Calculations on Hf2TiSiO8 (P2/m, monoclinic) with GGA-PBEsol (remark: doubtful) yield a mean electron mass of 1.25 m_e. Calculations on Sn4ZnSe5 (I4, tetragonal) with GGA-PBEsol yield a volume of 25.2 Å³/atom. With GGA-PBEsol, we obtain for AlN (Fm-3m) (-1.5% uniaxial strain along [001]) a hole mass (harmonic mean over directions) of 0.598 m_e, an energy relative to the unstrained cell of 2.331 meV/atom and a uniaxial stress, positive in tension of -6.162 GPa. With r2SCAN meta-GGA, we obtain for BaRuO4 (I41/amd) (on the lattice of CaRuO4) an onset of strong absorption (10 per μm) of 3.559 eV, a reflectance at 589 nm of 15.72 %, a refractive index at 589 nm of 2.281, an extinction coefficient at 589 nm of 0.246, a refractive index at 193 nm of 1.917 and an extinction coefficient at 193 nm of 1.478.